compound	system	theory	remark	shortest bond length Ir-Ir [Å]	longest bond length Ir-Ir [Å]	bond length Ir-C (to the adsorbate) [Å]
adsorbate-free Ir (111) facet	surface Ir atom (bonded to 9 Ir, and to C of the adsorbate; 0.1 Å above the adsorbate-free surface's top heavy atom) beside reacted ZnMe2 (split into CH3Zn (on Ir) and CH3 (on Ir)), coverage 0.98 per nm²	r2SCAN+rVV10	other products may be lower	2.72	2.77	2.11